DFT results

β-phase Ga2O3(010) surface after hydroxylation, with areal densities of 5.8 nm⁻² for terminal OH and 5.8 nm⁻² for bridging OH, reaction OH* + MeOH → OMe* + H2O (surface group's replacement), 1.37 nm² surface cell; transition-state theory on r2SCAN+rVV10 (remark: not checked against measurements; the barrier may be largely the molecule's release from another site; the products lie above the transition state); decadic logarithm of the rate per available site in 1/s, from the gas phase over the barrier, at 1 Torr and 200 °C 4.7; decadic logarithm of the rate per available site in 1/s, from the gas phase over the barrier, at 1 Torr and 300 °C 4.1; decadic logarithm of the rate per available site in 1/s, from the gas phase over the barrier, at 1 Torr and 400 °C 3.6; lg(k/s⁻¹), adsorbed state → TS, at 100 °C 4.5; lg(k/s⁻¹), adsorbed state → TS, at 200 °C 6.2; lg(k/s⁻¹), adsorbed state → TS, at 300 °C 7.3
elementary step Si3H8* → SiH3SiHSiH3* + H* on the Co/Si-terminated CoSi(100) surface precovered by 0.6 iPr-dad nm⁻², 1.56 nm² cell, iPr-dad: 1,4-diisopropyl-1,4-diazabutadiene; harmonic transition-state theory on optB88-vdW//rev-vdW-DF2 (remark: the same calculation in rev-vdW-DF2 missed its lab check on clean surfaces' barriers); common logarithm of the rate constant of the back reaction in s⁻¹ per site, at 300 °C and unit coverages 5.8; decadic logarithm of the reactive sticking coefficient at 300 °C in the absence of blocking by the layer 0.0
clean Ge(001)-2×1, reaction BH3(g) → BH2* + H* (dissociative adsorption; BH2 goes to the B atom and H to the Ge atom) at the two atoms of one dimer (bare Ge and bare B), 2.56 nm² cell; rev-vdW-DF2//r2SCAN+rVV10 (remark: r2SCAN+rVV10 missed its lab check on barriers; a higher saddle may lie on the way; a lower path may exist; the saddle covers only a later part of the step; the saddle covers only part of the step); reverse reaction barrier 0.13 eV
Al3Ni (Pnma, orthorhombic), cementite structure with lattice parameters c < a < b, uniaxial tensile stress in the [001] direction, transverse stresses relaxed; RPBE (remark: the same calculation in r2SCAN missed its lab check); theoretical tensile strength, taken at the first true-stress peak 8.75 GPa
the reaction Ir(C2H4)2(Cp)* + O* → Ir(C2H4)2* + cyclo[CH(O)CHCHCHCH]* on Ir(100); optB88-vdW//rev-vdW-DF2 (remark: the same calculation in rev-vdW-DF2 missed its lab check; the path may rise further; a lower minimum lies just before the saddle; only an estimate, as no saddle converged); activation barrier with respect to the separately adsorbed reactants 0.29 eV
a free-standing (111) film of 5 cation layers cut from polar orthorhombic (Pca21) ZrO2, polar axis c, with 2 × (O replaced by NH) on each face per 46 Å² cell; LDA on r2SCAN+rVV10 geometries (remark: not checked against measurements; sensitive to the arrangement of H); vacuum level (VL) offset of the +P face with respect to the −P face -1.20 eV
six-coordinate site of α-AlF3(01-12), reaction Al* + F* + CH3COOH(g) → Al(CH3COO)* + HF(g) at a top Al atom (originally bonded to 6 F), 1.92 nm² surface cell; ωB97M-V//r2SCAN+rVV10 (remark: not checked against measurements); reaction energy of the ligand uptake step -1.28 eV
wurtzite GaN (P63mc), Be on Ga's site next to Ca on Ga's site, charge -1, spin 1/2, about C1 symmetry, nucleus: Ga with 4 N at 1.94 to 1.96 Å, 4.46 Å from the atom with the most spin; DD-PBE0 on HSE06 geometries (remark: the sign means little, as η is near 1); ⁶⁹Ga quadrupole coupling constant -3.37 MHz
amorphous ternary oxide containing gallium and zinc in a mole ratio of 2 to 1, O atom (bonded to 3 Ga; 3.59 Å from the defect) at interstitial H (charge +1; as a hydroxyl; nearest metals Ga at 2.3 Å, Zn at 2.6 Å, Zn at 2.6 Å, Ga at 3.0 Å and Zn at 3.3 Å); LAK on r2SCAN geometries (remark: such values missed their lab check; a learned potential made the glass); oxygen-17 quadrupolar coupling C_Q 4.90 MHz
4% biaxially tensile-strained free-standing ML 2H-WSe2 containing one F_Se defect; rev-vdW-DF2 (remark: not checked against measurements); E^f[D^0] with F2 gas and solid Se as reservoirs -0.20 eV
free-standing (112) slab of tetragonal (P42/nmc) HfO2 with 8 cation layers, Miller indices based on a 3.6 × 3.6 × 5.2 Å unit cell, replacement of 3 O with 2 N, 1 such per 36 Å² cell on each surface; r2SCAN+rVV10 (remark: not checked against measurements; it may have no barrier to the lower form; only metastable; the k-mesh can miss a band edge); mean ionization potential (IP) of the top and bottom surfaces 5.56 eV; electron affinity χ (two-surface average) 1.62 eV
amorphous ternary oxide containing indium and gallium in a mole ratio of 3 to 1, O atom (bonded to 3 In and 1 Ga; 3.51 Å from the defect) at interstitial H (charge -1; as a hydroxyl; nearest metals Ga at 2.3 Å, In at 2.6 Å, In at 2.8 Å, Ga at 3.0 Å and In at 3.3 Å); DFT-r2SCAN (remark: not checked against measurements; a learned potential made the glass; the structure isn't a minimum in HSE06; it may ionize in a larger cell; metals trap two of the electrons, and in HSE06 such forms are almost never as stable as charge +1; includes a lasting rearrangement of the glass; without the cell's charged background, about 0.2 eV higher per unit of positive charge; with the core hole its sign may differ); initial-state ΔBE(O 1s) vs. the O mean in the defect-free film 0.35 eV; O 1s binding energy shift in the initial-state approximation, relative to the same atom without the defect -0.01 eV